α-cristobalite SiO2(101) surface with 4.9 single silanol groups per nm², gain peak (mostly the O-H stretch of hydrogen-bonded OH bonded to Mo and Si) in the infrared difference spectrum (after less before, reacting groups only, field normal to the surface, 20 cm-1 line width) of the step Mo(CO)6 → Mo(CO)5* + CO, computational cell 1.6 nm² in area
functional: r2SCAN+rVV10
remark: such values missed their lab check in r2SCAN+rVV10; the product may have lower forms
harmonic frequency ω: 3531 1/cm

otherwise H-passivated (111) surface of Si, band of the symmetric P-H stretch of PH2 bonded to Si (one mode per cell) at the reacting site after the step PH3(g) → PH2* + H* (at two neighbouring top atoms (bare Si and bare Si)), computational cell 1.2 nm² in area
functional: r2SCAN+rVV10
remark: the product may have lower forms
harmonic frequency ω: 2363 1/cm
Morse estimate of the anharmonic vibrational wave number: 2273 1/cm
ω_harm (D in place of H): 1694 1/cm

m-hafnium oxide, Hf-site Ba adjacent to O-site N, charge +3, at a 3-fold site of O, C1 symmetry, local vibrational mode: the highest of 2, mainly a stretch of O-N
functional: RPBE at r2SCAN's lattice
remark: its lab check passed, but had no case like this
harmonic frequency ω: 1355 1/cm

corundum (alumina), Al-site C adjacent to a H interstitial, charge +2, C1 symmetry, local vibrational mode: the 2nd highest of 6
functional: PBEsol at r2SCAN's lattice
remark: its lab check passed, but had no case like this; may depend on the cell's size and k-points
harmonic frequency ω: 1474 1/cm